DFT results

r2SCAN meta-GGA predicts that RuRh2Au (P4/mmm) has an absorption of a small sphere in water (400 to 700 nm) of 8.0 μm²/μm³ and an absorption of a small sphere in water (700 to 1350 nm) of 1.7 μm²/μm³.